DFT results

LAK on r2SCAN geometries gives an O atom (bonded to 3 In and 1 Zn; 3.49 Å from the defect) at interstitial H (charge -1; as a hydroxyl; nearest metals In at 2.5 Å, In at 2.5 Å, In at 2.7 Å, Zn at 2.8 Å and In at 2.9 Å) in amorphous indium zinc oxide with an atomic In:Zn ratio of 1:1 (remark: such values missed their lab check; a learned potential made the glass; it may ionize in a larger cell; metals trap two of the electrons, and in HSE06 such forms are almost never as stable as charge +1) a quadrupole coupling C_Q of ¹⁷O of 1.91 MHz.